HSE06-D3(BJ)//r²SCAN+rVV10 predicts that the etch step (*O)SiF3 + HF(g) + MeOH(g) → *OH + CH3OH(g) + SiF4(g) (HF breaking the last Si-O back bond, with MeOH as the proton's relay; once the site has reacted with 2 HF) on amorphous SiO2 with 4.1 OH per nm² (at the Si that starts bonded to F at 1.56, F at 1.57, F at 1.57 and O at 1.60 Å, whose 1.60 Å bond breaks, 1.45 nm² cell) (remark: r2SCAN+rVV10 missed its lab check on barriers; a higher saddle may lie on the way; a lower path may exist; one patch of a glass that a learned potential made; one site of one small amorphous model; the saddle covers only a later part of the step; the surface is metastable, as it has a lower form) has an activation barrier (from the start of the path) of 0.87 eV and a transition-state energy (relative to the separated reactants) of -0.40 eV.
ωB97M-V//r²SCAN+rVV10 gives the etch step *GaF2 + HF(g) → *GaF2-F + H (on 1 N) (HF splitting its H-F bond) on GaN(0001) with 75 % F coverage relative to top-layer Ga (1.05 nm² surface cell) (remark: not checked against measurements; the polar slab has an unscreened field) an activation barrier (from the adsorbed state) of 1.54 eV and a transition-state energy (relative to the separated reactants) of 0.38 eV.
HSE06-D3(BJ)//r²SCAN+rVV10 predicts that the reaction WF6 → WF5* + F* (dissociative adsorption) on monolayer MoS2, with one top S in 16 missing (1.40 nm² surface cell) (remark: r2SCAN+rVV10 missed its lab check on barriers; the saddle covers only part of the step) has an activation barrier (from the adsorbed state) of 0.81 eV, a transition-state energy (relative to the separated reactants) of 0.30 eV, a reverse barrier of 0.49 eV and an overall barrier (largest rise from any state to a later one) of 0.81 eV.
r²SCAN+rVV10 gives the reaction In(CH3)3(g) → In(CH3)2* + CH3* (dissociative adsorption; In(CH3)2 goes to the Sb atom and CH3 to the Al atom) at two bonded surface atoms (bare Al and bare Sb) on clean (110) surface of AlSb (1.61 nm² surface cell) (remark: this method missed its lab check on barriers; a lower path may exist; no saddle was found) an activation barrier (from the start of the path) of 0.00 eV.
ωB97M-V//r²SCAN+rVV10 predicts that the reaction O-H* + Ti(OMe)4 → O-Ti(OMe)3* + MeOH (first ligand exchange) on hydroxylated anatase TiO2(001), OH_t density = 4.7 nm⁻² (t = terminal) (1.28 nm² surface cell) (remark: r2SCAN+rVV10 missed its lab check on barriers; a higher saddle may lie on the way) has an activation barrier (largest rise from a minimum to a saddle) of 1.00 eV, a transition-state energy (relative to the separated reactants) of -1.38 eV, a reverse barrier (largest rise from a minimum to a saddle) of 0.15 eV and an overall barrier (largest rise from any state to a later one, desorption included) of 1.16 eV.
HSE06-D3(BJ)//r²SCAN+rVV10 gives the etch step (*Ge)SiBr3 + Br(g) → *Ge• + SiBr4(g) (Br• breaking the last Si-Ge back bond, from the Si side) on Ge(111) with one H bonded to every outermost Ge atom (1.25 nm² surface cell) (remark: this method missed its lab check on barriers; a barrierless path may exist; its electronic state is in doubt; semilocal DFT tends to lower or remove radicals' barriers; the gas has taken charge in one state, which semilocal DFT tends to put too low) an activation barrier (from the adsorbed state) of 0.30 eV.
ωB97M-V//r²SCAN+rVV10 gives the ligand transfer F* + BCl3 → Cl* + BFCl2, which hands Cl to a top Al atom (originally bonded to 5 F) on amorphous form of AlF3 (1.39 nm² surface cell) (remark: r2SCAN+rVV10 missed its lab check on barriers; one site of one small amorphous model; the barrier may be largely the molecule's release from another site) an activation barrier (from the adsorbed state) of 0.53 eV, a transition-state energy (relative to the separated reactants) of -0.17 eV, a reverse barrier (from the adsorbed products) of 0.81 eV and an overall barrier (largest rise from any state to a later one, desorption included) of 0.67 eV.
rev-vdW-DF2//r²SCAN+rVV10 predicts that the etch step (*Si)2(*SiF)SiF + HF(g) → (*Si)2SiF2 + *SiHF (HF breaking the Si-Si dimer bond) on dimer-reconstructed Si(100)-(2×1) surface with each dimer atom capped by one F (1.18 nm² surface cell) (remark: r2SCAN+rVV10 missed its lab check on barriers) has an activation barrier (from the adsorbed state) of 1.45 eV.
HSE06-D3(BJ)//r²SCAN+rVV10 gives the reaction NH3(g) + C2H5* → NH2* + C2H6(g) (exchange with a surface group; the molecule's H atom bonds to the surface group's C atom, and the rest of the molecule stays on the surface) at a surface Al atom on AlN(0001) with H background coverage around the reaction site (H coverage of 3/4 monolayer, adjacent Al-H group, surface supercell of 1.00 nm²) (remark: not checked against measurements; a higher saddle may lie on the way; the barrier may be largely the molecule's release from another site) an activation barrier (from the adsorbed state) of 1.50 eV, a transition-state energy (relative to the separated reactants) of -1.05 eV and a reverse barrier (from the adsorbed products) of 0.98 eV.
r²SCAN+rVV10 predicts that the etch step *TiBr2 + *Br → TiBr3(g) (the Ti is an adatom, and takes Br from the terrace) on Ti(0001) with 3.4×10¹⁴ cm⁻² Br adsorbed on the terrace (1.19 nm² surface cell) (remark: not checked against measurements; a higher saddle may lie on the way; r2SCAN+rVV10's magnetism here may be an artefact) has an activation barrier of 0.14 eV and a reverse barrier (from the adsorbed products) of 0.03 eV.
r²SCAN+rVV10 predicts that the reaction AlMe3 → AlMe2* + Me* (dissociative adsorption) on pristine Re(0001) surface (1.05 nm² surface cell) (remark: this method missed its lab check on barriers) has an activation barrier (from the adsorbed state) of 0.07 eV, a transition-state energy (relative to the separated reactants) of -2.12 eV, a reverse barrier of 0.38 eV and an overall barrier (largest rise from any state to a later one) of 0.07 eV.
ωB97M-V//r²SCAN+rVV10 predicts that the ligand transfer F* + SiF2Cl2 → Cl* + SiF3Cl, which hands Cl to a top Li atom (originally bonded to 5 F) on LiF(100) (1.18 nm² cell) (remark: r2SCAN+rVV10 missed its lab check on barriers; a lower path may exist) has an activation barrier (from the adsorbed state) of 0.79 eV, a transition-state energy (relative to the separated reactants) of 0.38 eV, a reverse barrier (from the adsorbed products) of 0.96 eV and an overall barrier (largest rise from any state to a later one, desorption included) of 0.79 eV.
HSE06-D3(BJ)//r²SCAN+rVV10 predicts that the ligand transfer F* + SiCl2(CH3)2 → Cl* + SiFCl(CH3)2, which hands Cl to a top Ga atom (originally bonded to 6 F) on GaF3(01-12) at its sixfold site (2.01 nm² cell) (remark: r2SCAN+rVV10 missed its lab check on barriers; a barrierless path may exist; a lower path may exist; the barrier may be largely the molecule's release from another site; the saddle may be that of another motion) has an activation barrier (from the adsorbed state) of 0.89 eV, a transition-state energy (relative to the separated reactants) of -0.09 eV, a reverse barrier (from the adsorbed products) of 1.73 eV and an overall barrier (largest rise from any state to a later one, desorption included) of 1.14 eV.
r²SCAN+rVV10 predicts that the etch step *AsH + HBr(g) → Br (on 1 In) + *AsH-H (HBr splitting its H-Br bond; once the site has reacted with 1 HBr) on bare In0.5Ga0.5As(110) (1.46 nm² cell) (remark: not checked against measurements; a barrierless path may exist; a lower path may exist; the alloy is an ordered stand-in) has an activation barrier (from the adsorbed state) of 0.81 eV, a transition-state energy (relative to the separated reactants) of 0.09 eV and a reverse barrier of 0.65 eV.
rev-vdW-DF2//r²SCAN+rVV10 predicts that the reaction Me* + H* → CH4 (ligand's removal by adsorbed hydrogen; following CH4 → Me* + H*) on pristine Al(111) surface (1.10 nm² surface cell) (remark: not checked against measurements) has an activation barrier of 0.99 eV and a reverse barrier (from the adsorbed products) of 1.76 eV.
RPBE//r²SCAN+rVV10 gives the ligand transfer O* + MoF6 → O-MoF5* + F*, which hands F to a top Y atom (originally bonded to 5 O) on bare bixbyite Y2O3(111) (1.94 nm² cell) (remark: not checked against measurements; a higher saddle may lie on the way; the barrier may be largely the molecule's release from another site) an activation barrier (from the adsorbed state) of 0.80 eV and a transition-state energy (relative to the separated reactants) of -1.00 eV.
ωB97M-V//r²SCAN+rVV10 gives the ligand transfer F* + SiCl3(CH3) → Cl* + SiFCl2(CH3), which hands Cl to a top In atom (originally bonded to 3 O and 3 F) on fluorinated bixbyite In2O3(111), with 3.4 F per nm² (1.78 nm² cell) (remark: r2SCAN+rVV10 missed its lab check on barriers; the reagent may bind far more strongly at the surface's O) an activation barrier (from the adsorbed state) of 0.77 eV and an overall barrier (largest rise from any state to a later one, desorption included) of 0.77 eV.
ωB97M-V//r²SCAN+rVV10 predicts that the reaction O-H* + Cu(hfac)2 → O-Cu(hfac)* + Hhfac (first ligand exchange) on hydroxylated monoclinic HfO2(-111), with 2.3 terminal OH and 2.3 bridging OH per nm² (1.31 nm² cell) (remark: r2SCAN+rVV10 missed its lab check on barriers; a higher saddle may lie on the way; a lower path may exist) has an activation barrier (from the adsorbed state) of 1.20 eV, a transition-state energy (relative to the separated reactants) of -1.61 eV, a reverse barrier (from an intermediate) of 0.38 eV and an overall barrier (largest rise from any state to a later one, desorption included) of 2.42 eV.
HSE06-D3(BJ)//r²SCAN+rVV10 predicts that the reaction O-MoF5* + H2O → O-MoF4(OH)* + HF (co-reactant's ligand exchange; following O-H* + MoF6 → O-MoF5* + HF; the grafted Mo is bonded to one O and one OH of the surface) on amorphous InGaZnO4 with 6.9 OH/nm² (1.16 nm² surface cell) (remark: r2SCAN+rVV10 missed its lab check on barriers; a higher saddle may lie on the way; one patch of a glass that a learned potential made; the saddle may be that of another motion) has an activation barrier (from the adsorbed state) of 0.46 eV, a transition-state energy (relative to the separated reactants) of -0.39 eV, a reverse barrier (from the adsorbed products) of 0.43 eV and an overall barrier (largest rise from any state to a later one, desorption included) of 0.79 eV.
HSE06-D3(BJ)//r²SCAN+rVV10 with a ωB97M-V cluster correction predicts that the reaction N-Zr(NMe2)3* + N2H4 → N-Zr(NMe2)2(NHNH2)* + HNMe2 (co-reactant's ligand exchange; following N-H* + Zr(NMe2)4 → N-Zr(NMe2)3* + HNMe2; the grafted Zr is bonded to one NH and one NH2 of the surface) on β-Si3N4(0001) (NH2: 6.0/nm², NH: 6.0/nm²) (1.50 nm² supercell) (remark: r2SCAN+rVV10 missed its lab check on barriers) has an activation barrier (from the adsorbed state) of 1.21 eV, a transition-state energy (relative to the separated reactants) of 0.35 eV and a reverse barrier (from the adsorbed products) of 0.54 eV.
r²SCAN on r²SCAN+rVV10 geometries gives the reaction Si-O + H2S → Si-SH + H-O of one molecule with one Si-O bond in OSG network (SiCOH) of composition Si32C16O48H32 whose bridging units are 25% CH2 (for the bond with the lowest-energy transition state found) (remark: barely checked against measurements; the glass is a bond-switching model; probably about 0.2 eV too low, to judge by coupled cluster on molecules) an activation barrier (from the molecule's lowest state beside the bond) of 1.60 eV.
rev-vdW-DF2//r²SCAN+rVV10 gives the reaction O-H* + SiH2(NMe2)2 → O-SiH2(NMe2)* + HNMe2 (first ligand exchange) on hydroxylated α-Al2O3(0001), with 15.3 bridging OH per nm² (1.37 nm² cell) (remark: r2SCAN+rVV10 missed its lab check on barriers) an activation barrier (from the adsorbed state) of 0.56 eV, a transition-state energy (relative to the separated reactants) of -0.07 eV, a reverse barrier (from the adsorbed products) of 1.10 eV and an overall barrier (largest rise from any state to a later one, desorption included) of 0.65 eV.
rev-vdW-DF2//r²SCAN+rVV10 gives the reaction O-H* + GaMe2(OiPr) → O-GaMe(OiPr)* + CH4 (first ligand exchange) on hydroxylated β-Ga2O3(010), with 5.8 terminal OH and 5.8 bridging OH per nm² (1.37 nm² cell) (remark: r2SCAN+rVV10 missed its lab check on barriers; a higher saddle may lie on the way; other bonds change too) an activation barrier (from the adsorbed state) of 1.39 eV, a transition-state energy (relative to the separated reactants) of -0.23 eV, a reverse barrier (from the adsorbed products) of 1.97 eV and an overall barrier (largest rise from any state to a later one, desorption included) of 1.39 eV.
r²SCAN+rVV10 gives the reaction F* + H* → HF(g) (recombinative desorption) at facing atoms of two dimer rows (Ge-F and Ge-H) on silicon (001)-2x1 passivated with hydrogen except at the sites involved (2.36 nm² supercell) (remark: this method missed its lab check on barriers; a state with two lone dangling bonds may have a lower, spin-polarized form) an activation barrier of 2.09 eV, a reverse barrier (from the adsorbed products) of 0.19 eV and an overall barrier (largest rise from any state to a later one, desorption included) of 2.10 eV.
rev-vdW-DF2//r²SCAN+rVV10 predicts that the reaction Ga(C2H5)3(g) → Ga(C2H5)2* + C2H5* (dissociative adsorption; Ga(C2H5)2 goes to the P atom and C2H5 to the In atom) at two bonded surface atoms (bare In and bare P) on clean InP(110) (1.47 nm² cell) (remark: r2SCAN+rVV10 missed its lab check on barriers; a higher saddle may lie on the way) has an activation barrier (from the adsorbed state) of 0.42 eV, a transition-state energy (relative to the separated reactants) of -0.91 eV and a reverse barrier of 0.42 eV.
RPBE//r²SCAN+rVV10 gives the reaction Cl* + H* → HCl(g) (recombinative desorption) at two top atoms that face each other across a trough (In-Cl and As-H) on otherwise bare InAs(110) (1.57 nm² surface cell) (remark: r2SCAN+rVV10 missed its lab check on barriers) an activation barrier of 0.43 eV, a reverse barrier (from the adsorbed products) of 0.02 eV and an overall barrier (largest rise from any state to a later one, desorption included) of 0.51 eV.
rev-vdW-DF2//r²SCAN+rVV10 predicts that the etch step (*C)3Si• + SF4(g) → (*C)3SiF + SF3(g) (the dangling bond taking F from SF4) on 4H-SiC(0001), with one H on each top Si atom (0.98 nm² cell) (remark: r2SCAN+rVV10 missed its lab check on barriers; on the hexagonally stacked one of this polytype's two terraces; semilocal DFT tends to lower or remove radicals' barriers) has an activation barrier (from the adsorbed state) of 0.36 eV, a transition-state energy (relative to the separated reactants) of 0.01 eV, a reverse barrier (from the adsorbed products) of 2.70 eV and an overall barrier (largest rise from any state to a later one, desorption included) of 0.36 eV.
HSE06-D3(BJ)//r²SCAN+rVV10 gives the reaction AsH3(g) + Cl* → AsH2* + HCl(g) (exchange with a surface group; the molecule's H atom bonds to the surface group's Cl atom, and the rest of the molecule stays on the surface) at a surface Al atom on otherwise clean AlAs(110) surface (a neighbouring As is H-terminated, 1.36 nm² supercell) (remark: not checked against measurements; the barrier may be largely the molecule's release from another site; the saddle may be that of another motion) an activation barrier (from the adsorbed state) of 1.89 eV, a transition-state energy (relative to the separated reactants) of 0.65 eV, a reverse barrier (from the adsorbed products) of 0.09 eV and an overall barrier (largest rise from any state to a later one, desorption included) of 2.40 eV.
rev-vdW-DF2//r²SCAN+rVV10 predicts that the reaction B2H6(g) → BH3* + BH3(g) (dissociative adsorption; one BH3 stays on the Ge atom) at the two atoms of one dimer (bare Ge and bare P) on H/Ge(001)-(2×1), H-covered everywhere but the reaction site (2.56 nm² surface cell) (remark: r2SCAN+rVV10 missed its lab check on barriers; a lower path may exist; no saddle was found) has an activation barrier (from the adsorbed state) of 1.44 eV.
r²SCAN+rVV10 predicts that the reaction As-Se + H2 → As-H + H-Se of one molecule with one As-Se bond in vitreous As2Se3 (for the bond with the lowest-energy transition state found) (remark: barely checked against measurements; a learned potential made the glass; probably about 0.2 eV too low, to judge by coupled cluster on molecules) has an activation barrier (from the molecule's lowest state beside the bond) of 0.87 eV.
RPBE//r²SCAN+rVV10 predicts that the reaction Cl* + H* → HCl(g) (recombinative desorption) at neighbouring atoms of two dimers in one row (Ge-Cl and Ge-H) on otherwise clean Ge0.875Sn0.125(001)-(2×1) coherently strained to Ge (−1.9% strain) (2.56 nm² surface cell) (remark: r2SCAN+rVV10 missed its lab check on barriers; a state with two lone dangling bonds may have a lower, spin-polarized form; one random arrangement of the alloy; the saddle may be that of another motion) has an activation barrier of 1.21 eV and an overall barrier (largest rise from any state to a later one, desorption included) of 1.21 eV.
HSE06-D3(BJ)//r²SCAN+rVV10 predicts that the reaction NH2N(CH3)2(g) → NH2* + N(CH3)2* (dissociative adsorption; NH2 goes to the In atom and N(CH3)2 to the N atom) at two bonded surface atoms (bare In and bare N) on clean (10-10) surface of InN (1.61 nm² surface cell) (remark: r2SCAN+rVV10 missed its lab check on barriers; a carrier lies partly on the slab's underside; a higher saddle may lie on the way; its electronic state is in doubt) has an activation barrier (from the adsorbed state) of 2.80 eV, a transition-state energy (relative to the separated reactants) of 0.79 eV and a reverse barrier of 3.03 eV.